At the r2SCAN+rVV10 level, SiH2I2 adsorbed on the clean La2O3(0001) surface of the hexagonal phase (adsorbed without dissociation, 0.83/nm²) (remark: at best metastable, as a reacted form is lower in r2SCAN+rVV10) shows a shortest I-La bond length between adsorbate and surface of 3.40 Å, a shortest H-La bond length between adsorbate and surface of 2.54 Å, a shortest Si-O bond length between adsorbate and surface of 1.72 Å, a largest-magnitude change in I-Si bond length on adsorption (signed) of 0.220 Å and a largest-magnitude change in Si-H bond length on adsorption (signed) of 0.036 Å.